Calculated properties

K3PtH5 (P4/mbm)
functional: r2SCAN
square root of the c-axis mean-square displacement (MSD) of K at 298 K: 0.169 Å
rms vibrational amplitude of potassium in a direction perpendicular to c at 298 K: 0.173 Å
square root of the c-axis mean-square displacement (MSD) of Pt at 298 K: 0.123 Å
rms vibrational amplitude of platinum in a direction perpendicular to c at 298 K: 0.133 Å
square root of the c-axis mean-square displacement (MSD) of H at 298 K: 0.202 Å
rms vibrational amplitude of hydrogen in a direction perpendicular to c at 298 K: 0.242 Å

Hg3(BO3)2 (R-3c)
functional: r²SCAN+rVV10
square root of the c-axis mean-square displacement (MSD) of Hg at 298 K: 0.133 Å
rms vibrational amplitude of mercury in a direction perpendicular to c at 298 K: 0.104 Å
square root of the c-axis mean-square displacement (MSD) of B at 298 K: 0.120 Å
rms vibrational amplitude of boron in a direction perpendicular to c at 298 K: 0.099 Å
square root of the c-axis mean-square displacement (MSD) of O at 298 K: 0.157 Å
rms vibrational amplitude of oxygen in a direction perpendicular to c at 298 K: 0.104 Å

chalcopyrite LiAlTe2
functional: r²SCAN+rVV10
square root of the c-axis mean-square displacement (MSD) of Li at 298 K: 0.179 Å
rms vibrational amplitude of lithium in a direction perpendicular to c at 298 K: 0.161 Å
square root of the c-axis mean-square displacement (MSD) of Al at 298 K: 0.119 Å
rms vibrational amplitude of aluminum in a direction perpendicular to c at 298 K: 0.124 Å
square root of the c-axis mean-square displacement (MSD) of Te at 298 K: 0.131 Å
rms vibrational amplitude of tellurium in a direction perpendicular to c at 298 K: 0.125 Å

VS (Cmcm)
functional: r2SCAN
root-mean-square displacement of vanadium atoms along a at 298 K: 0.078 Å
root mean square displacement (RMSD) of V along the crystallographic b axis at 298 K: 0.074 Å
square root of the c-axis mean-square displacement (MSD) of V at 298 K: 0.072 Å
root-mean-square displacement of sulfur atoms along a at 298 K: 0.070 Å
root mean square displacement (RMSD) of S along the crystallographic b axis at 298 K: 0.070 Å
square root of the c-axis mean-square displacement (MSD) of S at 298 K: 0.074 Å

ZnC6H2O4N2·2H2O (P-1)
functional: r²SCAN+rVV10
root-mean-square displacement of oxygen atoms along a at 298 K: 0.133 Å
root mean square displacement (RMSD) of O along the crystallographic b axis at 298 K: 0.125 Å
square root of the c-axis mean-square displacement (MSD) of O at 298 K: 0.121 Å
root-mean-square displacement of nitrogen atoms along a at 298 K: 0.116 Å
root mean square displacement (RMSD) of N along the crystallographic b axis at 298 K: 0.108 Å
square root of the c-axis mean-square displacement (MSD) of N at 298 K: 0.083 Å

ZnBeTe2 (Pmc21)
functional: r²SCAN+rVV10
root-mean-square displacement of tellurium atoms along a at 298 K: 0.097 Å
root mean square displacement (RMSD) of Te along the crystallographic b axis at 298 K: 0.096 Å
square root of the c-axis mean-square displacement (MSD) of Te at 298 K: 0.090 Å

CdIn2GeN4 (I-42m)
functional: r2SCAN
square root of the c-axis mean-square displacement (MSD) of N at 298 K: 0.078 Å
rms vibrational amplitude of nitrogen in a direction perpendicular to c at 298 K: 0.073 Å

Y3NiAlS7 (P63)
functional: r2SCAN
square root of the c-axis mean-square displacement (MSD) of S at 298 K: 0.087 Å
rms vibrational amplitude of sulfur in a direction perpendicular to c at 298 K: 0.089 Å

GdCuO3 (R-3c)
functional: r2SCAN
square root of the c-axis mean-square displacement (MSD) of Gd at 298 K: 0.091 Å
rms vibrational amplitude of gadolinium in a direction perpendicular to c at 298 K: 0.076 Å
square root of the c-axis mean-square displacement (MSD) of Cu at 298 K: 0.056 Å
rms vibrational amplitude of copper in a direction perpendicular to c at 298 K: 0.057 Å
square root of the c-axis mean-square displacement (MSD) of O at 298 K: 0.114 Å
rms vibrational amplitude of oxygen in a direction perpendicular to c at 298 K: 0.091 Å

Ba2Mg3Si4 (C2/m)
functional: r2SCAN
root-mean-square displacement of barium atoms along a at 298 K: 0.094 Å
root mean square displacement (RMSD) of Ba along the crystallographic b axis at 298 K: 0.089 Å
square root of the c-axis mean-square displacement (MSD) of Ba at 298 K: 0.088 Å
root-mean-square displacement of magnesium atoms along a at 298 K: 0.096 Å
root mean square displacement (RMSD) of Mg along the crystallographic b axis at 298 K: 0.097 Å
square root of the c-axis mean-square displacement (MSD) of Mg at 298 K: 0.100 Å

BaNiO2 (Cmcm)
functional: r²SCAN+U
root-mean-square displacement of oxygen atoms along a at 298 K: 0.086 Å
root mean square displacement (RMSD) of O along the crystallographic b axis at 298 K: 0.092 Å
square root of the c-axis mean-square displacement (MSD) of O at 298 K: 0.106 Å

NbSbF10 (P-1)
functional: r²SCAN+rVV10
root-mean-square displacement of niobium atoms along a at 298 K: 0.116 Å
root mean square displacement (RMSD) of Nb along the crystallographic b axis at 298 K: 0.132 Å
square root of the c-axis mean-square displacement (MSD) of Nb at 298 K: 0.142 Å
root-mean-square displacement of antimony atoms along a at 298 K: 0.118 Å
root mean square displacement (RMSD) of Sb along the crystallographic b axis at 298 K: 0.129 Å
square root of the c-axis mean-square displacement (MSD) of Sb at 298 K: 0.139 Å